DFT results

[PBE0-D3(BJ)//ωB97X-D3(BJ)] gas-phase dissociative electron attachment e⁻ + ZnEt(NHtBu) → Zn(NHtBu)⁻ + C2H5 (remark: not checked against measurements): thermochemical onset at 0 K = 1.65 eV
[r2SCAN-D4//ωB97X-D3(BJ)] the gas-phase dissociative electron attachment e⁻ + SiMe(NMe2)3 → Si(NMe2)3 + CH3⁻ (remark: not checked against measurements): thermochemical onset at 0 K = 3.69 eV
[PBE0-D3(BJ)//ωB97X-D3(BJ)] dissociative electron ionisation of an isolated RuCl(CO)4 molecule into Ru(CO)4⁺, atomic chlorine and 2 outgoing electrons (remark: not checked against measurements): thermochemical onset at 0 K = 10.31 eV
[ωB97M-V//ωB97X-D3(BJ)] gas-phase DEA reaction ScCl2(NCO) + e⁻ → ScCl(NCO)⁻ + Cl (remark: not checked against measurements): thermochemical onset at 0 K = 3.52 eV